First-principles data

VCuAgO4 (Pnma, No. 62); r²SCAN+U; density 5.69 g/cm³; energy above competing phases 13 meV/atom
RuFe3Sc2 (P63/mmc, No. 194); DFT-r2SCAN; density 6.56 g/cm³; energy above competing phases 21 meV/atom; cohesive energy 4.98 eV/atom; states at Fermi level 0.44 per eV per atom
Cu2CdSnSe2S2 (C2); DFT-r2SCAN; density 5.28 g/cm³; energy above competing phases 16 meV/atom; cohesive energy 3.37 eV/atom
rhodium germanide (RhGe) (Pnma, No. 62); DFT (LDA); density 10.03 g/cm³; energy above competing phases -62 meV/atom; states at Fermi level 0.48 per eV per atom [observed: density = 9.8 g/cm³]
Pb3Sb2Te2S4 (R-3m, No. 166); r²SCAN+rVV10; density 6.75 g/cm³; energy above competing phases 9 meV/atom; cohesive energy 3.38 eV/atom
Ti2ZrGe (P42/n, No. 86); r²SCAN+rVV10; density 5.87 g/cm³; energy above competing phases 121 meV/atom; cohesive energy 5.49 eV/atom; states at Fermi level 0.57 per eV per atom
CsNaTiO3 (Cmcm); DFT-r2SCAN; density 4.43 g/cm³; energy above competing phases -2 meV/atom; cohesive energy 5.14 eV/atom
ZnRhY (Pnma, No. 62); DFT-r2SCAN; density 7.62 g/cm³; energy above competing phases -22 meV/atom; cohesive energy 4.43 eV/atom; states at Fermi level 0.48 per eV per atom
MoRh3 (Pm-3m); DFT-r2SCAN; density 11.96 g/cm³; cohesive energy 5.68 eV/atom; states at Fermi level 0.91 per eV per atom
Pd5GeSb (P4/mmm, No. 123); DFT-r2SCAN; density 10.62 g/cm³; energy above competing phases 17 meV/atom; cohesive energy 4.30 eV/atom; states at Fermi level 0.38 per eV per atom
Sm2Si2O7 (P21/c); DFT-r2SCAN; density 5.89 g/cm³; energy above competing phases -24 meV/atom [observed: density = 5.2 g/cm³ (monoclinic)]
Rh48RuW23 (Pm, No. 6); DFT-r2SCAN; density 15.00 g/cm³; energy above competing phases 11 meV/atom; cohesive energy 6.51 eV/atom; states at Fermi level 0.56 per eV per atom
Co4Mn3Ge (I4/mmm, No. 139); DFT-r2SCAN; density 8.29 g/cm³; cohesive energy 4.21 eV/atom
Sr6P3N (R-3, No. 148); DFT-r2SCAN; density 3.32 g/cm³; energy above competing phases 39 meV/atom; cohesive energy 3.69 eV/atom
PrO(NO3) (Pcca); r²SCAN+D4; density 4.81 g/cm³; energy above competing phases -53 meV/atom
ZnMg3S4 (Pmn21, No. 31); r²SCAN+rVV10; density 2.55 g/cm³; energy above competing phases 48 meV/atom; cohesive energy 3.90 eV/atom
NbHf7N8 (Fm-3m, No. 225); DFT-r2SCAN; density 13.13 g/cm³; energy above competing phases 50 meV/atom; cohesive energy 7.38 eV/atom; states at Fermi level 0.31 per eV per atom
GaRe8Ce8Ca7H48 (Imm2, No. 44); r²SCAN+U; density 6.28 g/cm³
Al2HfGe (I4/mmm, No. 139); DFT-r2SCAN; density 7.50 g/cm³; energy above competing phases 33 meV/atom; cohesive energy 4.74 eV/atom; states at Fermi level 0.36 per eV per atom
NpGa3 (Pm-3m); DFT-r2SCAN; density 9.57 g/cm³; energy above competing phases 57 meV/atom; cohesive energy 3.65 eV/atom; states at Fermi level 0.49 per eV per atom
HfSc4N5 (Immm, No. 71); DFT-r2SCAN; density 6.25 g/cm³; energy above competing phases 6 meV/atom; cohesive energy 6.83 eV/atom; states at Fermi level 0.13 per eV per atom
InNi2Th (Fm-3m, No. 225); DFT-r2SCAN; density 10.43 g/cm³; energy above competing phases 129 meV/atom; cohesive energy 4.72 eV/atom; states at Fermi level 1.02 per eV per atom
V12PbSr3O32 (C2/m, No. 12); r²SCAN+U; density 3.90 g/cm³; energy above competing phases 11 meV/atom
GaSc4S6 (Cmcm, No. 63); r²SCAN+rVV10; density 3.36 g/cm³; energy above competing phases 127 meV/atom; cohesive energy 5.37 eV/atom; states at Fermi level 0.25 per eV per atom